With r2SCAN, we obtain for As on a Si site at the Si-terminated NiSi2(111)/N-terminated TiN(111) coincidence interface (substituting for Si 1.2 Å from the interface plane, one solute atom per 0.88 nm², matched at 7:12 surface cells, rotated by 10.9°, TiN strained by -2.8% and -2.8%) (remark: not checked against measurements; an idealized interface, with no sites tried inside the TiN) a ΔE_seg from a substitutional site in bulk NiSi2 (negative = attractive) of -0.42 eV.

With r2SCAN, we obtain for Mn substituting for Ni at the Σ5 (210)[001] symmetric tilt grain boundary in fluorite NiSi2 (one solute atom per 1.30 nm²) (remark: not checked against measurements) an E_seg,min (from a substitutional site in bulk NiSi2, negative if bound) of 0.16 eV.